DFT results

Mg2Sc6N (111) (space group #225), 15.7 Å film; GGA-PBEsol; work function Φ 3.99 eV
MgIn5Se8 (space group #119), neutral N interstitial defect (N(i)), 28-atom cell, from the pure elements; PET-OMAD-S (machine-learned potential); formation enthalpy 2.09 eV
diplatinum silicide (space group #189), Ge replacing Si (Ge(Si)) (site 1 of 2), 16.7% Ge; DFT-LDA; density of states N(E) averaged over approximately E_F ± 0.4 eV 0.230 states/eV per atom
Cs2SnHgBr6 (space group #225), neutral Sn interstitial (Sn(i)), 40-atom cell; MS1 (remark: doubtful: the moment doesn't fit the electron count, so bands are partly filled on this k-mesh); cell spin magnetic moment 1 μB; largest atomic spin magnetic moment 0.431 μB
Au3CuIn (space group P21/c), (001) surface, 8.3 Å film; PET-MAD-S 1.6 (machine-learned potential); E_surf 0.82 J/m^2
HfZr2TiS8, neutral S vacancy (site 1 of 8) in a sheet, 36-atom cell; HSE; work function Φ 5.02 eV
Hf3Cu6Ga5 (space group C2/m); r²SCAN+SOC; density of states N(E) averaged over approximately E_F ± 0.4 eV 0.371 states/eV per atom
KAuCl2 (010) (space group #12), 14.8 Å film; DFT-LDA; electron affinity χ 2.58 eV
Ti4RhAg (space group P4/mmm); HISS; calculated E_g 0.00 eV
Sn2Nb2O7 (space group #12), Ga replacing Sn (Ga(Sn)), 25% Ga; HSE (remark: doubtful: differences from other cells or methods may come from unequal k-meshes, smearings or other settings); largest atomic spin magnetic moment 0.215 μB
Rb2KAg3Sb2 (space group #166), Na replacing K (Na(K)), 1 in 4; GGA-PBEsol; substitutional energy 0.65 eV
Rh2CoCu2Al5 (010) (space group #38), 8.3 Å film; HSE; calculated E_g 0.00 eV
delafossite copper indium oxide (space group #166), Pd replacing Cu (Pd(Cu)), 1 in 7; PBEsol+SOC (remark: doubtful: the moment doesn't fit the electron count, so bands are partly filled on this k-mesh); calculated highest occupied to lowest unoccupied eigenvalue gap 0.000 eV
Hf4C2AsS (space group P-6m2); r²SCAN+SOC (remark: doubtful: it includes the strain energy of another functional's geometry); formation energy -1.33 eV per atom
Tl2Pb2Se3 (space group C2/m), (110) surface, 4.1 Å film; r²SCAN; E_surf 0.25 J/m^2
Mn2IrN (space group #187), Co replacing Mn (Co(Mn)), 1 in 18; GGA-PBEsol; substitutional energy 0.88 eV